* SrScB4C4 [P4/m], Nb at the Sc position (Nb_{Sc}), sublattice concentration 1/4: PBEsol average DOS within approximately ±0.4 eV of the Fermi level 0.107 states/eV per atom
* delta′-Ti2N, C at the N position (C_{N}), sublattice concentration 1/10: PBE (remark: doubtful: the differences between the cells may be largely numerical noise or rounding) average DOS within approximately ±0.4 eV of the Fermi level 0.504 states/eV per atom